Simulation summary

Q: What does r²SCAN+rVV10 give for LaAsSe in No. 62?
A: The shear elastic modulus is 44 GPa and the modulus of elasticity in tension is 109 GPa.

Task: estimate the r²SCAN+rVV10 result for the cesium lead germanide Cs2PbGe in No. 5.
Answer: bulk modulus K 13 GPa

Task: estimate the Boltzmann equation in r²SCAN+rVV10 result for Cu3VSeS3 in No. 36.
Answer: off-diagonal fraction κOD/κL at room temperature (BTE, r2SCAN) 0.84 %, ratio of maximum to minimum directional lattice thermal conductivity at room temperature from the Boltzmann transport equation with the r2SCAN functional 1.08, minimum principal component of κph(300 K) from the BTE at the r²SCAN level 8.82 W m-1 K-1, r2SCAN BTE mode-averaged phonon linewidth normalized by frequency at room temperature 1.23 %, average κL at room temperature (BTE, r2SCAN) 9.20 W m-1 K-1 and orientationally averaged lattice contribution to the thermal conductivity for a crystallite size of 50 nm at room temperature (vdW-corrected r2SCAN) 3 W m-1 K-1

Q: What does PBEsol give for MnSiP5 in No. 8?
A: The bulk modulus K is 143 GPa.

Task: estimate the r²SCAN result for the lanthanum palladium platinum oxide La2PdPtO5 in No. 10.
Answer: magnetic moment per atom 0.00 μ_B/atom

Q: What does r²SCAN+rVV10 give for the (101) surface of Mg6GeSb in P4/nmm?
A: The electron work function is 3.41 eV.

Task: estimate the G0W0 from r²SCAN result for Ti5Sb3 in P63/mcm (start: r²SCAN).
Answer: hot-electron lifetime at 2 eV (G0W0) 3.1 fs, electron λ_inel (2 eV, G₀W₀) 0.5 nm, G0W0 hole lifetime at 2 eV 4.8 fs, inelastic scattering length of holes at 2 eV in the G0W0 approximation 1.0 nm and electron λ_inel (5 eV, G₀W₀) 0.4 nm

Q: What does r²SCAN+U give for the dysprosium molybdenum oxide Dy2MoO6 in No. 15?
A: The bulk modulus K is 132 GPa.